Calculated properties

gaseous NiCl(OH)⁺, quartet, cation of: chloro(hydroxo)nickel by ωB97X-D3(BJ) => vibrational wavenumber in the harmonic approximation (mode 1 out of 6, lowest first) 80 cm⁻¹, vibrational wavenumber in the harmonic approximation (mode 2 out of 6, lowest first) 97 cm⁻¹, vibrational wavenumber in the harmonic approximation (mode 3 out of 6, lowest first) 345 cm⁻¹, vibrational wavenumber in the harmonic approximation (mode 4 out of 6, lowest first) 519 cm⁻¹, vibrational wavenumber in the harmonic approximation (mode 5 out of 6, lowest first) 690 cm⁻¹, vibrational wavenumber in the harmonic approximation (mode 6 out of 6, lowest first) 3764 cm⁻¹
α-cristobalite SiO2(101) with 4.9 single silanols per nm², gain peak (mostly the O-H stretch of OH bonded to Si; the lower in wavenumber of 2 such) in the infrared difference spectrum (after less before, reacting groups only, field normal to the surface, 20 cm-1 line width) of the step O-H* + SiH2I2 → O-SiH2I* + HI, 1.6 nm² cell by r2SCAN+rVV10 (remark: such values missed their lab check in r2SCAN+rVV10; the product may have lower forms) => ω$_{harm}$ 3693 cm⁻¹
H-terminated Si(100)-(2×1) (one H per dimer atom), band of the scissor of CH2 bonded to two C (mixed with the antisymmetric deformation of CH3 bonded to O; one mode per cell) at the reacting site after the step Si-H* + Si(nPr)(OMe)3 → Si-Si(nPr)(OMe)2* + MeOH, cell area 1.2 nm² by r2SCAN+rVV10 (remark: the product may have lower forms) => ω$_{harm}$ 1464 cm⁻¹
alpha-germanium, $\mathrm{C_{i}}$ center, at the measured lattice, charge 0, Cs symmetry, local vibrational mode: the 2nd highest of 3 by DFT (r2SCAN) (remark: the ground state's spin is unsure) => harmonic vibrational wavenumber 736 cm⁻¹, harmonic vibrational frequency (64-site supercell, single k-point) 768 cm⁻¹, harmonic frequency with ¹³C substituted for ¹²C at the defect C atom 709 cm⁻¹
InGaZnO4 (P2/m), Si on Ga's site next to a vacancy of Zn, Ga and Zn ordered in rows, charge -1, C1 symmetry, local vibrational mode: the highest of 4, mainly a stretch of O-Si by DFT (r2SCAN) (remark: its lab check passed, but had no case like this) => harmonic vibrational wavenumber 951 cm⁻¹, harmonic vibrational frequency with silicon-30 substituted for the defect's silicon-28 atom 939 cm⁻¹, ω$_{harm}$ (¹⁶O→¹⁸O, one O at 1.62 Å from defect Si) 923 cm⁻¹
gaseous AlOCl2⁺, singlet, rearranged, cation of: dichlorooxoaluminium by ωB97X-D3(BJ) => vibrational wavenumber in the harmonic approximation (mode 1 out of 6, lowest first) 123 cm⁻¹, vibrational wavenumber in the harmonic approximation (mode 2 out of 6, lowest first) 155 cm⁻¹, vibrational wavenumber in the harmonic approximation (mode 3 out of 6, lowest first) 294 cm⁻¹, vibrational wavenumber in the harmonic approximation (mode 4 out of 6, lowest first) 541 cm⁻¹, vibrational wavenumber in the harmonic approximation (mode 5 out of 6, lowest first) 701 cm⁻¹, vibrational wavenumber in the harmonic approximation (mode 6 out of 6, lowest first) 937 cm⁻¹
β-trisilicon tetranitride, nearest-neighbor $\mathrm{C_{Si}}$–$\mathrm{C_{Si}}$ pair, charge -4, C1 but nearly Cs symmetry, local vibrational mode: the 3rd highest of 5 found about its light atoms by HSE06 at r2SCAN's lattice (remark: the structure may be metastable in r2SCAN; further local modes may be missing; may lie within the host's longitudinal optical band) => harmonic vibrational wavenumber 1229 cm⁻¹
hydroxylated m-HfO$_{2}$($\bar{1}$11) (2.3 terminal OH and 2.3 μ-OH per nm²), band of the bend of OH bonded to two Hf (the 2nd highest in wavenumber of 5 such; one mode per cell) at the reacting site after the step O-HfCl3* + H2O → O-HfCl2(OH)* + HCl (earlier: HfCl4 binds at O-H and loses Cl as HCl), cell area 1.3 nm² by r2SCAN+rVV10 (remark: such values missed their lab check in r2SCAN+rVV10; the product may have lower forms) => ω$_{harm}$ 775 cm⁻¹
wurtzite gallium(III) nitride (P6$_{3}$mc, hexagonal), nearest-neighbor $\mathrm{B_{Ga}}$–$\mathrm{Mg_{Ga}}$ pair, charge -1, C1 symmetry, local vibrational mode: the 3rd highest of 8 by DFT (r2SCAN) (remark: may lie within the host's longitudinal optical band) => harmonic vibrational wavenumber 752 cm⁻¹, harmonic wavenumber ν̃ after ¹¹B → ¹⁰B isotope substitution of the defect boron atom 762 cm⁻¹
4H-carborundum, nearest-neighbor $\mathrm{C_{Si}}$–$\mathrm{H_{i}}$ pair, 4H polytype, charge 0, Cs symmetry, local vibrational mode: the 2nd highest of 5, a bend or wag of H across its bond to C by HSE06 at r2SCAN's lattice => harmonic vibrational wavenumber 1016 cm⁻¹
ordered Hf$_{0.5}$Zr$_{0.5}$O$_{2}$ (Pc, monoclinic), $\mathrm{N_{i}}$ center, polar orthorhombic phase, Hf and Zr in alternate (001) planes, charge +1, C1 symmetry, local vibrational mode: the only one by RPBE at r2SCAN's lattice (remark: its lab check passed, but had no case like this) => harmonic vibrational wavenumber 990 cm⁻¹
monoclinic zirconium oxide, nearest-neighbor $\mathrm{C_{O}}$–$\mathrm{Ti_{Zr}}$ pair, charge -2, at a 4-fold site of O, C1 symmetry, local vibrational mode: the only one, mainly a stretch of Ti-C by DFT (r2SCAN) (remark: its lab check passed, but had no case like this; the structure may be metastable in r2SCAN) => harmonic vibrational wavenumber 865 cm⁻¹, harmonic frequency with ¹³C substituted for ¹²C at the defect C atom 839 cm⁻¹, harmonic wavenumber (⁴⁶Ti in place of ⁴⁸Ti at a Ti 1.89 Å from the defect's C) 866 cm-1
rutile SnO2 (P42/mnm), In on Sn's site next to interstitial H, charge 0, C1 symmetry, local vibrational mode: the 3rd highest of 3, a bend or wag of H across its bond to O by RPBE at r2SCAN's lattice (remark: may lie within the host's longitudinal optical band) => harmonic vibrational wavenumber 858 cm⁻¹
gaseous VH2⁻, quintet, anion of: vanadium dihydride by ωB97X-D3(BJ) => vibrational wavenumber in the harmonic approximation (mode 1 out of 4, lowest first) 255 cm⁻¹, vibrational wavenumber in the harmonic approximation (mode 2 out of 4, lowest first) 255 cm⁻¹, vibrational wavenumber in the harmonic approximation (mode 3 out of 4, lowest first) 1182 cm⁻¹, vibrational wavenumber in the harmonic approximation (mode 4 out of 4, lowest first) 1311 cm⁻¹
molybdenite (molybdenum(IV) sulfide) (P6$_{3}$/mmc, hexagonal), nearest-neighbor $\mathrm{H_{i}}$–$\mathrm{H_{i}}$ pair, 2H polytype, at the measured lattice, charge 0, Ci symmetry, local vibrational mode: the highest of 4, mainly a stretch of H-H by DFT (PBEsol) => harmonic vibrational wavenumber 3783 cm⁻¹
alpha-aluminium oxide, nearest-neighbor $\mathrm{C_{Al}}$–$\mathrm{Zn_{Al}}$ pair, charge +2, C1 symmetry, local vibrational mode: the 3rd highest of 3, mostly of atoms other than the defect's C by DFT (r2SCAN) (remark: its lab check passed, but had no case like this) => harmonic vibrational wavenumber 1051 cm⁻¹
TiN(111), with a full layer of O in the places of the next N, band of the symmetric Ti-O stretch of O bonded to three Ti (mixed with the motion of the slab's own bonds; the 3rd highest in wavenumber of 3 such; 2 modes per cell), cell area 0.9 nm² by DFT (PBEsol) (remark: such values missed their lab check in r2SCAN+rVV10; an idealized termination; less sure, as it couples to atoms that were held) => intensity-weighted band center in the harmonic approximation 304 cm⁻¹
AlN(10-10), with one NH2 on each top Al and one H on each top N, band of the N-H stretch of hydrogen-bonded NH bonded to three Al (one mode per cell) at the reacting site after the step N-H* + Hf(NEtMe)4 → N-Hf(NEtMe)3* + HNEtMe, 0.9 nm² cell by DFT (PBEsol) (remark: the product may have lower forms) => ω$_{harm}$ 3039 cm⁻¹
gaseous GeHCl⁺, doublet, cation of: chlorogermylene by ωB97X-D3(BJ) => vibrational wavenumber in the harmonic approximation (mode 1 out of 3, lowest first) 518 cm⁻¹, vibrational wavenumber in the harmonic approximation (mode 2 out of 3, lowest first) 576 cm⁻¹, vibrational wavenumber in the harmonic approximation (mode 3 out of 3, lowest first) 1904 cm⁻¹
gaseous PtCl2⁻, doublet, anion of: platinum dichloride by ωB97X-D3(BJ) => vibrational wavenumber in the harmonic approximation (mode 1 out of 4, lowest first) 68 cm⁻¹, vibrational wavenumber in the harmonic approximation (mode 2 out of 4, lowest first) 89 cm⁻¹, vibrational wavenumber in the harmonic approximation (mode 3 out of 4, lowest first) 330 cm⁻¹, vibrational wavenumber in the harmonic approximation (mode 4 out of 4, lowest first) 345 cm⁻¹
gaseous ReH3, name: rhenium trihydride by ωB97X-D3(BJ) (remark: a ground state's spin is unsure) => vibrational wavenumber in the harmonic approximation (mode 1 out of 6, lowest first) 183 cm⁻¹, vibrational wavenumber in the harmonic approximation (mode 2 out of 6, lowest first) 409 cm⁻¹, vibrational wavenumber in the harmonic approximation (mode 3 out of 6, lowest first) 590 cm⁻¹, vibrational wavenumber in the harmonic approximation (mode 4 out of 6, lowest first) 1773 cm⁻¹, vibrational wavenumber in the harmonic approximation (mode 5 out of 6, lowest first) 1992 cm⁻¹, vibrational wavenumber in the harmonic approximation (mode 6 out of 6, lowest first) 2066 cm⁻¹
c-indium sesquioxide, nearest-neighbor $\mathrm{C_{O}}$–$\mathrm{Zn_{In}}$ pair, charge +3, C1 symmetry, local vibrational mode: the 3rd highest of 3, mainly a stretch of Zn-C by RPBE at r2SCAN's lattice (remark: its lab check passed, but had no case like this) => harmonic vibrational wavenumber 747 cm⁻¹
rutile germanium oxide (P4$_{2}$/mnm, tetragonal), nearest-neighbor $\mathrm{Si_{Ge}}$–$\mathrm{v_{Ge}}$ pair, charge -4, C1 but nearly Cs symmetry, local vibrational mode: the only one, mostly of atoms other than the defect's Si by RPBE at r2SCAN's lattice (remark: its lab check passed, but had no case like this) => harmonic vibrational wavenumber 959 cm⁻¹
gaseous AlOCl⁻, doublet, anion of: chlorooxoaluminium by ωB97X-D3(BJ) => vibrational wavenumber in the harmonic approximation (mode 1 out of 3, lowest first) 197 cm⁻¹, vibrational wavenumber in the harmonic approximation (mode 2 out of 3, lowest first) 384 cm⁻¹, vibrational wavenumber in the harmonic approximation (mode 3 out of 3, lowest first) 990 cm⁻¹